DFT results

| formula | case | method | remark | result |
|---|---|---|---|---|
| Ru(0001) slab with a CO adsorbate layer | lateral cell area: 1.02 nm² | r2SCAN+rVV10//rev-vdW-DF2 | a forced packing, past saturation | mean adsorption energy (per adsorbate, negative for favorable adsorption) at a surface density of 17.7 nm⁻² -1.10 eV |
| an adlayer of CH3 on Al-terminated γ-TiAl(110) | 1.37 nm² cell | rev-vdW-DF2 | not checked against measurements; the surface itself rearranges | mean adsorption energy (per adsorbate, negative for favorable adsorption) at a surface density of 2.9 nm⁻² -2.00 eV; mean adsorption energy (per adsorbate, negative for favorable adsorption) at a surface density of 5.8 nm⁻² -2.01 eV; mean adsorption energy (per adsorbate, negative for favorable adsorption) at a surface density of 7.3 nm⁻² -1.97 eV; mean adsorption energy (per adsorbate, negative for favorable adsorption) at a surface density of 10.2 nm⁻² -1.91 eV |
| NO adlayer on the Al-terminated θ-CuAl₂(001) surface | lateral cell area: 1.46 nm² | rev-vdW-DF2 | not checked against measurements; the surface itself rearranges | mean adsorption energy (per adsorbate, negative for favorable adsorption) at a surface density of 5.5 nm⁻² -3.96 eV; mean adsorption energy (per adsorbate, negative for favorable adsorption) at a surface density of 6.8 nm⁻² -3.82 eV |
| W(110) slab with an AlCl adsorbate layer | lateral cell area: 1.14 nm² | RPBE//rev-vdW-DF2 | not checked against measurements | mean adsorption energy (per adsorbate, negative for favorable adsorption) at a surface density of 0.9 nm⁻² -2.52 eV; mean adsorption energy (per adsorbate, negative for favorable adsorption) at a surface density of 7.0 nm⁻² -2.55 eV; mean adsorption energy (per adsorbate, negative for favorable adsorption) at a surface density of 8.8 nm⁻² -2.48 eV; mean adsorption energy (per adsorbate, negative for favorable adsorption) at a surface density of 10.5 nm⁻² -2.34 eV; mean adsorption energy (per adsorbate, negative for favorable adsorption) at a surface density of 12.3 nm⁻² -1.86 eV |
| an adlayer of CH3 on Mo(111) | 1.2 nm² cell | optB88-vdW//rev-vdW-DF2 | - | mean adsorption energy (per adsorbate, negative for favorable adsorption) at a surface density of 0.8 nm⁻² -2.38 eV; mean adsorption energy (per adsorbate, negative for favorable adsorption) at a surface density of 3.3 nm⁻² -2.42 eV; mean adsorption energy (per adsorbate, negative for favorable adsorption) at a surface density of 5.8 nm⁻² -2.41 eV; mean adsorption energy (per adsorbate, negative for favorable adsorption) at a surface density of 7.5 nm⁻² -2.35 eV; mean adsorption energy (per adsorbate, negative for favorable adsorption) at a surface density of 9.2 nm⁻² -2.19 eV; mean adsorption energy (per adsorbate, negative for favorable adsorption) at a surface density of 10.0 nm⁻² -2.06 eV |
| Ni(111) slab with a N(CH₃)₃ adsorbate layer | lateral cell area: 0.85 nm² | optB88-vdW//rev-vdW-DF2 | not checked against measurements | mean adsorption energy (per adsorbate, negative for favorable adsorption) at a surface density of 1.2 nm⁻² -1.20 eV; mean adsorption energy (per adsorbate, negative for favorable adsorption) at a surface density of 2.4 nm⁻² -0.98 eV |
| CH₃ overlayer on ZrSi₂(021) (Si termination, c < a < b) | lateral cell area: 0.92 nm² | r2SCAN+rVV10//rev-vdW-DF2 | not checked against measurements; the surface itself rearranges; may be far too high, as forms that rebuild the surface were set aside | mean adsorption energy (per adsorbate, negative for favorable adsorption) at a surface density of 9.8 nm⁻² -1.99 eV; mean adsorption energy (per adsorbate, negative for favorable adsorption) at a surface density of 10.9 nm⁻² -1.85 eV |
| Rh(211) slab with a CO adsorbate layer | lateral cell area: 1.07 nm² | optB88-vdW//rev-vdW-DF2 | - | mean adsorption energy (per adsorbate, negative for favorable adsorption) at a surface density of 0.9 nm⁻² -2.11 eV; mean adsorption energy (per adsorbate, negative for favorable adsorption) at a surface density of 5.6 nm⁻² -2.08 eV; mean adsorption energy (per adsorbate, negative for favorable adsorption) at a surface density of 7.5 nm⁻² -2.03 eV; mean adsorption energy (per adsorbate, negative for favorable adsorption) at a surface density of 9.4 nm⁻² -1.97 eV; mean adsorption energy (per adsorbate, negative for favorable adsorption) at a surface density of 11.2 nm⁻² -1.87 eV; mean adsorption energy (per adsorbate, negative for favorable adsorption) at a surface density of 13.1 nm⁻² -1.69 eV |
| CO-covered Si-terminated PtSi(011) (cell axes b < a < c) | lateral cell area: 1.58 nm² | rev-vdW-DF2 | not checked against measurements; at best metastable in rev-vdW-DF2; lies above a mixture of thinner and denser layers in rev-vdW-DF2 | mean adsorption energy (per adsorbate, negative for favorable adsorption) at a surface density of 10.1 nm⁻² -0.32 eV |
| adlayer of iPr-dad on Co/Si-terminated CoSi(100) | 1.56 nm² cell, iPr-dad: 1,4-diisopropyl-1,4-diazabutadiene | RPBE//rev-vdW-DF2 | not checked against measurements; a forced packing, past saturation | mean adsorption energy (per adsorbate, negative for favorable adsorption) at a surface density of 3.2 nm⁻² 2.20 eV |
| CO* adlayer on Mo–Si-terminated tetragonal MoSi₂(110) | lateral cell area: 1.25 nm² | r2SCAN+rVV10//rev-vdW-DF2 | not checked against measurements; a forced packing, past saturation | mean adsorption energy (per adsorbate, negative for favorable adsorption) at a surface density of 12.0 nm⁻² -1.14 eV; mean adsorption energy (per adsorbate, negative for favorable adsorption) at a surface density of 13.6 nm⁻² -0.94 eV; mean adsorption energy (per adsorbate, negative for favorable adsorption) at a surface density of 16.8 nm⁻² -0.60 eV |
| an adlayer of chd on Ir(211) | 1.09 nm² cell, chd: 1,3-cyclohexadiene | r2SCAN+rVV10//rev-vdW-DF2 | not checked against measurements; a forced packing, past saturation | mean adsorption energy (per adsorbate, negative for favorable adsorption) at a surface density of 3.7 nm⁻² -2.28 eV |
| an adlayer of N(CH3)3 on Al/Ni-terminated NiAl(110) | 0.94 nm² cell | optB88-vdW//rev-vdW-DF2 | not checked against measurements | mean adsorption energy (per adsorbate, negative for favorable adsorption) at a surface density of 1.1 nm⁻² -1.09 eV; mean adsorption energy (per adsorbate, negative for favorable adsorption) at a surface density of 2.1 nm⁻² -0.99 eV |
| adlayer of dmbd on Al-terminated RuAl(100) | 1.61 nm² cell, dmbd: 2,3-dimethylbutadiene | optB88-vdW//rev-vdW-DF2 | not checked against measurements; a forced packing, past saturation; lies above a mixture of thinner and denser layers in rev-vdW-DF2 | mean adsorption energy (per adsorbate, negative for favorable adsorption) at a surface density of 3.1 nm⁻² -1.37 eV |
| NO adlayer on the Si-terminated HfSi(210) surface (b < c < a) | lateral cell area: 1.07 nm² | r2SCAN+rVV10//rev-vdW-DF2 | not checked against measurements; may be too high, as it was run without spin | mean adsorption energy (per adsorbate, negative for favorable adsorption) at a surface density of 0.9 nm⁻² -3.39 eV; mean adsorption energy (per adsorbate, negative for favorable adsorption) at a surface density of 3.7 nm⁻² -3.29 eV; mean adsorption energy (per adsorbate, negative for favorable adsorption) at a surface density of 5.6 nm⁻² -3.03 eV |
| an adlayer of PF3 on Al/Ir-terminated IrAl(110) | 1.02 nm² cell | optB88-vdW//rev-vdW-DF2 | not checked against measurements | mean adsorption energy (per adsorbate, negative for favorable adsorption) at a surface density of 1.0 nm⁻² -1.92 eV; mean adsorption energy (per adsorbate, negative for favorable adsorption) at a surface density of 2.0 nm⁻² -1.95 eV; mean adsorption energy (per adsorbate, negative for favorable adsorption) at a surface density of 2.9 nm⁻² -1.91 eV; mean adsorption energy (per adsorbate, negative for favorable adsorption) at a surface density of 3.9 nm⁻² -1.90 eV; mean adsorption energy (per adsorbate, negative for favorable adsorption) at a surface density of 4.9 nm⁻² -1.67 eV; mean adsorption energy (per adsorbate, negative for favorable adsorption) at a surface density of 5.9 nm⁻² -1.39 eV |
| NO-covered Ni/Si-terminated NiSi(010) (b < a < c setting) | lateral cell area: 1.16 nm² | optB88-vdW//rev-vdW-DF2 | not checked against measurements; the surface itself rearranges | mean adsorption energy (per adsorbate, negative for favorable adsorption) at a surface density of 8.7 nm⁻² -1.91 eV; mean adsorption energy (per adsorbate, negative for favorable adsorption) at a surface density of 10.4 nm⁻² -1.78 eV |
| adsorbed C₆H₆ on the Si-terminated (112) surface of tetragonal WSi₂ | lateral cell area: 1.66 nm² | rev-vdW-DF2 | not checked against measurements; a forced packing, past saturation; lies above a mixture of thinner and denser layers in rev-vdW-DF2 | mean adsorption energy (per adsorbate, negative for favorable adsorption) at a surface density of 3.0 nm⁻² -0.05 eV |
| AlF adlayer on the Al-terminated Al₃Ta (110) facet | lateral cell area: 1.4 nm² | RPBE//rev-vdW-DF2 | not checked against measurements; at best metastable in rev-vdW-DF2; lies above a mixture of thinner and denser layers in rev-vdW-DF2 | mean adsorption energy (per adsorbate, negative for favorable adsorption) at a surface density of 6.5 nm⁻² -1.47 eV |
| CO adlayer on Si-terminated C54-TiSi₂(111) | lateral cell area: 1.36 nm² | RPBE//rev-vdW-DF2 | not checked against measurements | mean adsorption energy (per adsorbate, negative for favorable adsorption) at a surface density of 0.7 nm⁻² -0.90 eV; mean adsorption energy (per adsorbate, negative for favorable adsorption) at a surface density of 2.2 nm⁻² -0.85 eV; mean adsorption energy (per adsorbate, negative for favorable adsorption) at a surface density of 4.4 nm⁻² -0.75 eV; mean adsorption energy (per adsorbate, negative for favorable adsorption) at a surface density of 6.6 nm⁻² -0.46 eV |
| an adlayer of PF3 on Si-terminated MnP-type RhSi(011) (axes b < a < c) | 1.58 nm² cell | RPBE//rev-vdW-DF2 | not checked against measurements | mean adsorption energy (per adsorbate, negative for favorable adsorption) at a surface density of 0.6 nm⁻² -0.59 eV; mean adsorption energy (per adsorbate, negative for favorable adsorption) at a surface density of 1.3 nm⁻² -0.59 eV; mean adsorption energy (per adsorbate, negative for favorable adsorption) at a surface density of 1.9 nm⁻² -0.59 eV; mean adsorption energy (per adsorbate, negative for favorable adsorption) at a surface density of 2.5 nm⁻² -0.59 eV; mean adsorption energy (per adsorbate, negative for favorable adsorption) at a surface density of 3.2 nm⁻² -0.49 eV; mean adsorption energy (per adsorbate, negative for favorable adsorption) at a surface density of 3.8 nm⁻² -0.41 eV |
| C₆H₆ adlayer on the Si-terminated Mo₃Si (110) facet | lateral cell area: 2.03 nm² | optB88-vdW//rev-vdW-DF2 | not checked against measurements | mean adsorption energy (per adsorbate, negative for favorable adsorption) at a surface density of 0.5 nm⁻² -0.61 eV; mean adsorption energy (per adsorbate, negative for favorable adsorption) at a surface density of 1.0 nm⁻² -0.63 eV; mean adsorption energy (per adsorbate, negative for favorable adsorption) at a surface density of 1.5 nm⁻² -0.64 eV; mean adsorption energy (per adsorbate, negative for favorable adsorption) at a surface density of 2.0 nm⁻² -0.66 eV; mean adsorption energy (per adsorbate, negative for favorable adsorption) at a surface density of 2.5 nm⁻² -0.65 eV; mean adsorption energy (per adsorbate, negative for favorable adsorption) at a surface density of 3.0 nm⁻² -0.67 eV |
| CO adlayer on the Si-terminated TiSi(210) surface (b < c < a) | lateral cell area: 0.97 nm² | optB88-vdW//rev-vdW-DF2 | not checked against measurements; at best metastable in rev-vdW-DF2; a forced packing, past saturation | mean adsorption energy (per adsorbate, negative for favorable adsorption) at a surface density of 16.4 nm⁻² -0.47 eV |
| an adlayer of NO on Si-terminated CoSi2(111) | 1.12 nm² cell | rev-vdW-DF2 | not checked against measurements; the surface itself rearranges | mean adsorption energy (per adsorbate, negative for favorable adsorption) at a surface density of 9.9 nm⁻² -1.95 eV; mean adsorption energy (per adsorbate, negative for favorable adsorption) at a surface density of 10.8 nm⁻² -1.88 eV; mean adsorption energy (per adsorbate, negative for favorable adsorption) at a surface density of 11.7 nm⁻² -1.72 eV |
| an adlayer of AlF on Al/Rh-terminated RhAl(110) | 1.01 nm² cell | r2SCAN+rVV10//rev-vdW-DF2 | not checked against measurements; the surface itself rearranges; at best metastable in rev-vdW-DF2 | mean adsorption energy (per adsorbate, negative for favorable adsorption) at a surface density of 13.8 nm⁻² -2.71 eV |
| CH₃ adlayer on the Ni-terminated δ-Ni₂Si(100) surface (lattice parameters b < a < c) | lateral cell area: 1.05 nm² | r2SCAN+rVV10//rev-vdW-DF2 | not checked against measurements; the surface itself rearranges | mean adsorption energy (per adsorbate, negative for favorable adsorption) at a surface density of 11.5 nm⁻² -1.40 eV |
| AlF adlayer on the Al-terminated Al₃Ti (110) facet | lateral cell area: 1.4 nm² | rev-vdW-DF2 | not checked against measurements | mean adsorption energy (per adsorbate, negative for favorable adsorption) at a surface density of 0.7 nm⁻² -1.86 eV; mean adsorption energy (per adsorbate, negative for favorable adsorption) at a surface density of 2.1 nm⁻² -1.91 eV; mean adsorption energy (per adsorbate, negative for favorable adsorption) at a surface density of 6.4 nm⁻² -1.93 eV; mean adsorption energy (per adsorbate, negative for favorable adsorption) at a surface density of 8.6 nm⁻² -1.93 eV |
| adlayer of dmbd on Ru/Si-terminated CsCl-type RuSi(110) | 0.97 nm² cell, dmbd: 2,3-dimethylbutadiene | r2SCAN+rVV10//rev-vdW-DF2 | not checked against measurements; a forced packing, past saturation | mean adsorption energy (per adsorbate, negative for favorable adsorption) at a surface density of 4.1 nm⁻² -0.28 eV |
| layer of CO adsorbates on the mixed Sc–Si termination of ScSi(010) (axis convention c < a < b) | lateral cell area: 1.16 nm² | r2SCAN+rVV10//rev-vdW-DF2 | not checked against measurements; the surface itself rearranges; at best metastable in rev-vdW-DF2; the program warned about an electronic state; may be far too high, as forms that rebuild the surface were set aside | mean adsorption energy (per adsorbate, negative for favorable adsorption) at a surface density of 14.6 nm⁻² -0.90 eV |